ωB97M-V//ωB97X-D3(BJ) gives gaseous MgCp(vinyl) (name: (cyclopentadienyl)(vinyl)magnesium) (remark: the ion is at best metastable) a Mg 3s character of the added electron's orbital in the geometry-optimised anion of 46 %, a C 2p character of the added electron's orbital in the geometry-optimised anion of 7 %, a C 2s character of the added electron's orbital in the geometry-optimised anion of 6 %, an excess-electron MO fraction outside the free atoms' occupied AO shells (optimized anion) of 40 % and an rms radius of the added electron's orbital at the anion equilibrium geometry of 3.1 Å.